DFT results

Formula & System & Functional & Remark & Result \\
\hline
perovskite-type SrTiO₃/LaAlO₃ superlattice with (110) interfaces & 3 and 1 cation planes in turn, stress-free, space group Pmma & DD-PBE0 on r²SCAN+rVV10 geometries & not checked against measurements & theoretical band gap 3.7 eV \\
(213̄0) 180° domain wall in wurtzite ZnO & stepped IDB* (a kink each 2½ cells), propagating through movement of those kinks, under -1% c-plane biaxial strain & r²SCAN+rVV10 & not checked against measurements; small changes of the gap are unreliable & theoretical band gap (of a single domain, on the supercell's k-mesh) 1.2 eV; theoretical band gap (with the walls, on the supercell's k-mesh) 1.2 eV; valence band edge relative to a single domain's 0.03 eV; conduction band edge relative to a single domain's 0.03 eV \\
Hf-doped anatase TiO₂ (1 Hf replacing Ti per 8 f.u.) & P4̄2m phase, (101) film, biaxial strain of 0% & DFT (LDA) & not checked against measurements & theoretical band gap 2.1 eV \\
layered hexagonal (held flat) Al0.75Sc0.25N with La on 8.33% of the cation sites & clamped to the wurtzite phase's (0001) plane at +3% biaxial strain, one quasi-random Al32Sc12La4N48 cell & HSE06 on r²SCAN+rVV10 geometries & this method missed its lab check & theoretical band gap (counting any defect levels) 2.5 eV \\
antipolar orthorhombic (Pbca) ZrO₂ with La on 6.25% of cation sites, compensating vacancies on 1.56% and uncompensated vacancies on 1.56% of O sites & fully relaxed Zr₃₀La₂O₆₂ supercell, one special quasi-random structure & HSE06 on r²SCAN+rVV10 geometries & not checked against measurements & theoretical band gap (counting any defect levels) 1.1 eV \\
wz-AlN with Sc on 50% of all cation sites, added plane by plane to adjacent (0001) layers & Al₂₄Sc₂₄N₄₈ supercell, cell shape and volume relaxed to zero stress & r²SCAN+rVV10 & the same calculation in HSE06 missed its lab check & theoretical band gap (counting any defect levels) 3.5 eV \\
polar orthorhombic (Pca21) HfO2 with Al on 6.25% of the cation sites and compensating vacancies on 1.56% of the O sites & (001) film at +2% biaxial strain, one quasi-random Hf30Al2O63 cell, lowest unconstrained path found for polarization reversal in 32 formula units & HSE06 on r²SCAN+rVV10 geometries & - & theoretical band gap (at the transition state) 5.2 eV \\
4L-WSe₂ (AbA/BcB/CaC/BcB) & atomic planes listed from the bottom, A/B/C for anions and a/b/c for cations & optB86b-vdW & not checked against measurements & theoretical band gap 1.1 eV \\
Ce-doped monoclinic HfO₂ (space group P21/c), 6.25% of cation sites, with the dopants filling adjacent cation planes one after another normal to the b axis of the polar phase & Hf₃₀Ce₂O₆₄ supercell, cell shape and volume relaxed to zero stress & HSE06 on r²SCAN+rVV10 geometries & not checked against measurements & theoretical band gap (counting any defect levels) 4.1 eV \\
Y/F co-doped CaTiO₃ perovskite (1 Y replacing Ti and 1 F replacing O per 8 f.u.) & minimum-energy configuration among those examined, symmetry P1, at zero applied stress & r²SCAN+rVV10 & not checked against measurements & theoretical band gap 2.9 eV \\
5-layer stack of InSe in AbbA BccB AbbA BccB AbbA stacking & atomic planes listed from the bottom, A/B/C for anions and a/b/c for cations & rev-vdW-DF2 with spin-orbit coupling & not checked against measurements & theoretical band gap 0.5 eV \\
polar orthorhombic (Pca21) ZrO2 with Al on 6.25% of the cation sites, Ce on 3.12% of the cation sites and compensating vacancies on 1.56% of the O sites & stress-free, one quasi-random Zr29Al2CeO63 cell, lowest unconstrained path found for polarization reversal in 32 formula units & HSE06 on r²SCAN+rVV10 geometries & - & theoretical band gap (at the transition state) 3.8 eV \\
Al/Ta-codoped ZrO₂ in the antipolar Pbca phase, 3.12 cation% Al and 3.12 cation% Ta & fully relaxed Zr₃₀AlTaO₆₄ supercell, one special quasi-random structure & r²SCAN+rVV10 & not checked against measurements & theoretical band gap (counting any defect levels) 4.0 eV \\
layered hexagonal (held flat) AlN with Zn on 8.33% of the cation sites and Hf on 8.33% of the cation sites & stress-free, one quasi-random Al40Zn4Hf4N48 cell & DFT-PBEsol & the same calculation in HSE06 missed its lab check & theoretical band gap (counting any defect levels) 2.4 eV \\
polar orthorhombic (Pca21) Hf0.5Zr0.5O2 with Ga on 6.25% of the cation sites and compensating vacancies on 1.56% of the O sites & clamped to the polar phase's (111) plane at +3% biaxial strain, in its own lowest orientation, one quasi-random Hf15Zr15Ga2O63 cell & DFT-r2SCAN & not checked against measurements; the best-oriented polar phase is strongly distorted & theoretical band gap (counting any defect levels) 4.1 eV \\
perovskite-structured GdScO₃ & 0% biaxial strain in the (001) film plane, Pnma symmetry & DD-PBE0 on r²SCAN+rVV10 geometries & not checked against measurements; functionals give different space groups; 4f levels left out & theoretical band gap 6.6 eV \\
(Mg, Zr)-codoped w-GaN with Mg on 16.7% and Zr on 16.7% of cation sites & (0001) layer biaxially strained by 0%, one Ga₃₂Mg₈Zr₈N₄₈ quasirandom cell, no configurational averaging & r²SCAN+rVV10 & the same calculation in HSE06 missed its lab check & theoretical band gap (counting any defect levels) 2.1 eV \\
Pca2₁ ZrO₂ with 6.25% Ce on the cation sites & (111) layer biaxially strained by -1%, one Zr₃₀Ce₂O₆₄ quasirandom cell, no configurational averaging & DFT-r2SCAN & not checked against measurements & theoretical band gap (counting any defect levels) 2.4 eV \\
halite-structured Al₀.₆₇Sc₀.₃₃N with a cation-site Ca occupancy of 8.33% and an anion-site O occupancy of 8.33% & fully relaxed Al₂₈Sc₁₆Ca₄N₄₄O₄ supercell, one special quasi-random structure & DFT (LDA) & the same calculation in HSE06 missed its lab check & theoretical band gap (counting any defect levels) 1.3 eV \\
(010) 180° DW in polar Pca21-phase HfO₂ & reversed tetragonal pattern, in-register polar layers, locally Pbca, under -2% biaxial strain across the polar axis & r²SCAN+rVV10 & not checked against measurements & theoretical band gap (of a single domain, on the supercell's k-mesh) 5.0 eV; theoretical band gap (with the walls, on the supercell's k-mesh) 4.9 eV; valence band edge relative to a single domain's -0.02 eV; conduction band edge relative to a single domain's -0.08 eV \\
perovskite (SrZrO₃)_8 containing 6 substitutional Ba at Sr positions & space group P21/m, single quasi-random configuration, relaxed stress-free cell & DD-PBE0 on r²SCAN+rVV10 geometries & not checked against measurements; its symmetry isn't settled & theoretical band gap 5.2 eV \\
Al₀.₇₅Sc₀.₂₅N (wurtzite), Ti content 18.8% of cation sites, compensating cation vacancies 6.25% of cation sites & fully relaxed Al₂₄Sc₁₂Ti₉N₄₈ supercell, one special quasi-random structure & DFT-HSE06 & this method missed its lab check & theoretical band gap (counting any defect levels) 3.0 eV \\
antipolar orthorhombic (Pbca) ZrO2 with Ca on 3.12% of the cation sites and compensating vacancies on 1.56% of the O sites & clamped to the polar phase's (001) plane at 0% biaxial strain, in its own lowest orientation, one quasi-random Zr31CaO63 cell & DFT-r2SCAN & not checked against measurements & theoretical band gap (counting any defect levels) 4.1 eV \\
polar orthorhombic (Pca2_1) Hf₀.₅Zr₀.₅O₂, Ge on 3.12% of cation sites, uncompensated O vacancies on 1.56% of O sites & unstressed, one Zr₁₆Hf₁₅GeO₆₃ SQS, uniform polarization inversion, SA-type oxygen displacement across the cation planes, Pbcm structure on the path & HSE06 on r²SCAN+rVV10 geometries & - & theoretical band gap (at the transition state) 3.9 eV \\
wurtzite ZnO with Be on 8.33% of the cation sites & (0001) film at -2% biaxial strain, one quasi-random Zn44Be4O48 cell & DFT-PBEsol & the same calculation in HSE06 missed its lab check & theoretical band gap (counting any defect levels) 0.9 eV \\
HfO₂ with the monoclinic P21/c structure, Al acceptors on 12.5% of the cation sublattice, O-site vacancies (3.12%) providing charge compensation & fully relaxed Hf₂₈Al₄O₆₂ supercell, one special quasi-random structure & HSE06 on r²SCAN+rVV10 geometries & not checked against measurements & theoretical band gap (counting any defect levels) 5.5 eV \\
AlN (wurtzite), Zr content 18.8% of cation sites, compensating cation vacancies 6.25% of cation sites & fully relaxed Al₃₆Zr₉N₄₈ supercell, one special quasi-random structure & HSE06 on r²SCAN+rVV10 geometries & this method missed its lab check & theoretical band gap (counting any defect levels) 3.5 eV \\
Sc-substituted polar orthorhombic Hf₀.₅Zr₀.₅O₂ with Sc on 6.25% of cation sites and 1.56% of the O sites vacant to compensate it & biaxially strained (+2%) (111) film, single Hf₁₅Zr₁₅Sc₂O₆₃ SQS, coherent polarization reversal by exchange of the polar and nonpolar spacer layers & HSE06 on r²SCAN+rVV10 geometries & - & theoretical band gap (at the transition state) 5.4 eV \\
rocksalt-structured GaN with 6.25% of its cation sites taken by Zn and 2.08% by Mo & fully relaxed Ga₄₄Zn₃MoN₄₈ supercell, one special quasi-random structure & HSE06 on r²SCAN+rVV10 geometries & this method missed its lab check & theoretical band gap (counting any defect levels) 1.9 eV \\
polar orthorhombic (Pca21) HfO2 with Sm on 6.25% of the cation sites and compensating vacancies on 1.56% of the O sites & stress-free, one quasi-random Hf30Sm2O63 cell, lowest unconstrained path found for polarization reversal in 32 formula units & HSE06 on r²SCAN+rVV10 geometries & 4f levels left out & theoretical band gap (at the transition state) 5.0 eV \\
polar AbA BcB configuration of parallel bilayer MoSe₂ & biaxial strain ε = -4%, site order: bottom to top, uppercase = anion & rev-vdW-DF2 & not checked against measurements & theoretical band gap 1.1 eV \\
antipolar orthorhombic (Pbca) HfO2 with Ba on 3.12% of the cation sites and compensating vacancies on 1.56% of the O sites & clamped to the polar phase's (111) plane at -1% biaxial strain, in its own lowest orientation, one quasi-random Hf31BaO63 cell & DFT-PBEsol & not checked against measurements & theoretical band gap (counting any defect levels) 4.1 eV \\